Simulation summary

According to HSE06, a pair made of hafnium replacing aluminum and zinc replacing aluminum (Hf_{Al}–Zn_{Al}) in AlN (aluminum nitride) (ground-state configuration in each charge state) (remark: not checked against measurements) has a relaxation volume in charge state +1 with the Fermi level at the valence band maximum of 11.9 Å^3, a defect relaxation volume in charge state +1 at EF = E_CBM of 18.9 Å^3, a formation energy shift per percent of tensile biaxial (001) strain, q = +1, at EF = EV of -238 meV/%, a strain derivative of the defect formation energy for uniaxial stress along [100] (tensile strain positive), charge state +1, EF at the VBM, minimum over defect orientations of -85 meV/% and a max. dE_f/dε over orientations (uniaxial stress ∥ [100], tensile ε > 0, q = +1, EF = E_VBM) of -84 meV/%. At the RPBE level, a pair made of nickel replacing tantalum and a tantalum-site vacancy (Ni_{Ta}–V_{Ta}) in theta-tantalum mononitride (at the energy minimum of the migration path) (remark: a rival form or path lies close; not checked against measurements) shows a relaxation volume of -3.8 Å^3. At the r2SCAN level, a pair made of hafnium replacing aluminum and hafnium replacing aluminum (Hf_{Al}–Hf_{Al}) in θ-aluminum oxide (space group #12) (ground-state configuration in each charge state) (remark: not checked against measurements) shows a relaxation volume of the defect with charge 0 of 20.9 Å^3, a rate of change of formation energy with (001) in-plane biaxial tensile strain at charge 0 of -432 meV/% and a strain derivative of the defect formation energy under uniaxial tension along [100], charge state 0 of -52 meV/%. At the HSE06 level, Mg on Si's site next to interstitial F in 4H-SiC (space group P63mc) (in its lowest form at each charge) (remark: not checked against measurements) shows a relaxation volume in charge state -1 with the Fermi level at the valence band maximum of 16.0 Å^3, a defect relaxation volume in charge state -1 at EF = E_CBM of 15.7 Å^3, a formation energy shift per percent of tensile biaxial (001) strain, q = -1, at EF = EV of -292 meV/%, a strain derivative of the defect formation energy for uniaxial stress along [100] (tensile strain positive), charge state -1, EF at the VBM, minimum over defect orientations of -117 meV/% and a max. dE_f/dε over orientations (uniaxial stress ∥ [100], tensile ε > 0, q = -1, EF = E_VBM) of -115 meV/%. At the HSE06 level, S on C's site next to S on C's site in C (space group Fd-3m) (in its lowest form at each charge) shows a relaxation volume in charge state +2 with the Fermi level at the valence band maximum of 17.3 Å^3, a defect relaxation volume in charge state +2 at EF = E_CBM of 19.0 Å^3, a formation energy shift per percent of tensile biaxial (001) strain, q = +2, at EF = EV of -894 meV/%, a strain derivative of the defect formation energy for uniaxial stress along [110] (tensile strain positive), charge state +2, EF at the VBM, minimum over defect orientations of -475 meV/% and a max. dE_f/dε over orientations (uniaxial stress ∥ [110], tensile ε > 0, q = +2, EF = E_VBM) of -410 meV/%. At the HSE06 level, a pair made of lutetium replacing hafnium and scandium replacing hafnium (Lu_{Hf}–Sc_{Hf}) in monoclinic hafnia (space group #14) (ground-state configuration in each charge state) (remark: not checked against measurements) shows a relaxation volume of the defect with charge 0 of 7.4 Å^3, a rate of change of formation energy with (001) in-plane biaxial tensile strain at charge 0 of -136 meV/% and a strain derivative of the defect formation energy under uniaxial tension along [100], charge state 0 of -76 meV/%. At the HSE06 level, zinc at an interstitial site (Znᵢ) in sinoite (disilicon dinitride oxide) (at the energy minimum of the migration path) (remark: not checked against measurements) shows a relaxation volume in charge state +2 with the Fermi level at the valence band maximum of -13.7 Å^3 and a defect relaxation volume in charge state +2 at EF = E_CBM of 4.8 Å^3. According to r2SCAN, technetium replacing silicon (Tc_{Si}) in zinc-blende SiGe (atomically ordered alloy, global-minimum geometry for each charge state q) (remark: not checked against measurements) has a relaxation volume in charge state -1 with the Fermi level at the valence band maximum of 1.7 Å^3, a defect relaxation volume in charge state -1 at EF = E_CBM of 4.5 Å^3, a formation energy shift per percent of tensile biaxial (001) strain, q = -1, at EF = EV of -12 meV/% and a dE_f/dε (uniaxial stress ∥ [110], tensile ε > 0, q = -1, EF = E_VBM) of -6 meV/%. According to r2SCAN, P trapped at a vacancy of Al in CoAl (space group Pm-3m) (P next to 8 Co and 6 Al) (remark: run without spin, though r2SCAN would give the crystal moments; rough, from a coarse k-mesh) has a relaxation volume of -2.6 Å^3. According to DD-r2SCAN, a pair made of arsenic replacing nitrogen and manganese replacing gallium (As_{N}–Mn_{Ga}) in GaN (gallium(III) nitride) (ground-state configuration in each charge state) (remark: not checked against measurements) has a relaxation volume of the defect with charge 0 of 17.0 Å^3, a rate of change of formation energy with (001) in-plane biaxial tensile strain at charge 0 of -461 meV/% and a strain derivative of the defect formation energy under uniaxial tension along [100], charge state 0 of -155 meV/%. At the r2SCAN level, a pair made of beryllium replacing gallium and an arsenic-site vacancy (Be_{Ga}–V_{As}) in CuAu-I ordered InGaAs₂ (space group #115) (atomically ordered alloy, global-minimum geometry for each charge state q) (remark: not checked against measurements) shows a relaxation volume of the defect with charge 0 of -22.0 Å^3, a rate of change of formation energy with (001) in-plane biaxial tensile strain at charge 0 of 121 meV/%, a strain coefficient of the formation energy (tension positive) for uniaxial loading along [100] of the tetragonal cell with free lateral relaxation, most negative or least positive over orientations, charge 0 of -17 meV/% and a strain coefficient of the formation energy (tension positive) for uniaxial loading along [100] of the tetragonal cell with free lateral relaxation, most positive over orientations, charge 0 of 136 meV/%. According to DD-r2SCAN, Ga on Ge's site next to Si on Ge's site in rutile GeO2 (space group P42/mnm) (in its lowest form at each charge) (remark: not checked against measurements) has a relaxation volume in charge state -1 with the Fermi level at the valence band maximum of -1.4 Å^3, a defect relaxation volume in charge state -1 at EF = E_CBM of -9.7 Å^3, a formation energy shift per percent of tensile biaxial (001) strain, q = -1, at EF = EV of 19 meV/% and a dE_f/dε (uniaxial stress ∥ [100], tensile ε > 0, q = -1, EF = E_VBM) of 5 meV/%. At the DD-r2SCAN level, bismuth replacing boron (Bi_{B}) in zinc-blende boron arsenide (ground-state configuration in each charge state) (remark: not checked against measurements) shows a relaxation volume in charge state +2 with the Fermi level at the valence band maximum of 29.0 Å^3, a defect relaxation volume in charge state +2 at EF = E_CBM of 26.9 Å^3, a formation energy shift per percent of tensile biaxial (001) strain, q = +2, at EF = EV of -404 meV/% and a dE_f/dε (uniaxial stress ∥ [110], tensile ε > 0, q = +2, EF = E_VBM) of -199 meV/%. At the r2SCAN level, He trapped at a vacancy of Al in TiAlN2 (space group I41/amd) (He next to 6 N and 4 Al, one Ti atom moved from its own site to a site of Al) (remark: rough, from a coarse k-mesh) shows a relaxation volume of 1.5 Å^3. According to r2SCAN, iron replacing zinc (Fe_{Zn}) in ZnSe (zinc(II) selenide) (ground-state configuration in each charge state) (remark: not checked against measurements) has a relaxation volume in charge state +1 with the Fermi level at the valence band maximum of 3.4 Å^3, a defect relaxation volume in charge state +1 at EF = E_CBM of 13.9 Å^3, a formation energy shift per percent of tensile biaxial (001) strain, q = +1, at EF = EV of -11 meV/% and a dE_f/dε (uniaxial stress ∥ [110], tensile ε > 0, q = +1, EF = E_VBM) of -6 meV/%. According to PBEsol, a pair made of a substitutional molybdenum dopant and a single vacancy (Mo_{Ni}–V_{Ni}) in Ni (nickel) (at the energy minimum of the migration path) (remark: a rival form or path lies close; the same calculation in RPBE missed its lab check) has a relaxation volume of 0.7 Å^3. According to r2SCAN, a pair made of aluminum replacing magnesium and nitrogen replacing oxygen (Al_{Mg}–N_{O}) in MgO (magnesia) (ground-state configuration in each charge state) (remark: not checked against measurements) has a relaxation volume in charge state +1 with the Fermi level at the valence band maximum of -0.5 Å^3 and a defect relaxation volume in charge state +1 at EF = E_CBM of 9.3 Å^3. At the DD-r2SCAN level, Sn on Si's site next to interstitial F in alpha-quartz SiO2 (space group P3221) (in its lowest form at each charge) (remark: not checked against measurements) shows a relaxation volume in charge state -1 with the Fermi level at the valence band maximum of 38.2 Å^3, a defect relaxation volume in charge state -1 at EF = E_CBM of 17.6 Å^3, a formation energy shift per percent of tensile biaxial (001) strain, q = -1, at EF = EV of -209 meV/%, a strain derivative of the defect formation energy for uniaxial stress along [100] (tensile strain positive), charge state -1, EF at the VBM, minimum over defect orientations of -128 meV/% and a max. dE_f/dε over orientations (uniaxial stress ∥ [100], tensile ε > 0, q = -1, EF = E_VBM) of -70 meV/%. At the r2SCAN level, a pair made of lanthanum replacing hafnium and nitrogen replacing oxygen (La_{Hf}–N_{O}) in hafnon (hafnium orthosilicate) (ground-state configuration in each charge state) (remark: the pair may not be bound; not checked against measurements) shows a relaxation volume in charge state -2 with the Fermi level at the valence band maximum of 22.0 Å^3, a defect relaxation volume in charge state -2 at EF = E_CBM of 14.0 Å^3, a formation energy shift per percent of tensile biaxial (001) strain, q = -2, at EF = EV of -401 meV/%, a strain derivative of the defect formation energy for uniaxial stress along [100] (tensile strain positive), charge state -2, EF at the VBM, minimum over defect orientations of -196 meV/% and a max. dE_f/dε over orientations (uniaxial stress ∥ [100], tensile ε > 0, q = -2, EF = E_VBM) of -185 meV/%. According to DD-r2SCAN, a pair made of calcium replacing gallium and the gallium self-interstitial (Ca_{Ga}–Gaᵢ) in monoclinic gallium(III) oxide (ground-state configuration in each charge state) (remark: not checked against measurements) has a relaxation volume in charge state +2 with the Fermi level at the valence band maximum of 18.1 Å^3, a defect relaxation volume in charge state +2 at EF = E_CBM of 32.5 Å^3, a formation energy shift per percent of tensile biaxial (001) strain, q = +2, at EF = EV of -139 meV/% and a dE_f/dε (uniaxial stress ∥ [100], tensile ε > 0, q = +2, EF = E_VBM) of -60 meV/%. At the DD-r2SCAN level, a pair made of magnesium replacing zirconium and scandium replacing zirconium (Mg_{Zr}–Sc_{Zr}) in monoclinic zirconium dioxide (space group #14) (ground-state configuration in each charge state) (remark: not checked against measurements) shows a relaxation volume in charge state -1 with the Fermi level at the valence band maximum of 0.4 Å^3, a defect relaxation volume in charge state -1 at EF = E_CBM of 0.0 Å^3, a formation energy shift per percent of tensile biaxial (001) strain, q = -1, at EF = EV of 15 meV/% and a dE_f/dε (uniaxial stress ∥ [100], tensile ε > 0, q = -1, EF = E_VBM) of -74 meV/%. At the r2SCAN level, a pair made of arsenic on the gallium site and sulfur replacing arsenic (As_{Ga}–S_{As}) in GaAs (gallium(III) arsenide) (ground-state configuration in each charge state) shows a relaxation volume in charge state +1 with the Fermi level at the valence band maximum of 5.9 Å^3, a defect relaxation volume in charge state +1 at EF = E_CBM of 23.7 Å^3, a formation energy shift per percent of tensile biaxial (001) strain, q = +1, at EF = EV of -31 meV/%, a strain derivative of the defect formation energy for uniaxial stress along [110] (tensile strain positive), charge state +1, EF at the VBM, minimum over defect orientations of -66 meV/% and a max. dE_f/dε over orientations (uniaxial stress ∥ [110], tensile ε > 0, q = +1, EF = E_VBM) of 36 meV/%. At the DD-r2SCAN level, Zr on Y's site next to interstitial O in cubic Y2O3 (space group Ia-3) (in its lowest form at each charge) (remark: not checked against measurements) shows a relaxation volume in charge state +1 with the Fermi level at the valence band maximum of 0.3 Å^3, a defect relaxation volume in charge state +1 at EF = E_CBM of 5.0 Å^3, a minimum dE_f/dε over defect orientations for biaxial tensile strain in the (001) plane, q = +1, EF at the VBM of -46 meV/%, a largest (most positive) strain derivative of the formation energy among defect orientations, (001) biaxial tension, charge state +1, Fermi level at the valence band maximum of 32 meV/%, a strain derivative of the defect formation energy for uniaxial stress along [110] (tensile strain positive), charge state +1, EF at the VBM, minimum over defect orientations of -64 meV/% and a max. dE_f/dε over orientations (uniaxial stress ∥ [110], tensile ε > 0, q = +1, EF = E_VBM) of 45 meV/%. According to DD-r2SCAN, iridium replacing tin (Ir_{Sn}) in rutile stannic oxide (space group #136) (ground-state configuration in each charge state) (remark: not checked against measurements) has a relaxation volume in charge state +2 with the Fermi level at the valence band maximum of -4.9 Å^3 and a defect relaxation volume in charge state +2 at EF = E_CBM of 12.3 Å^3.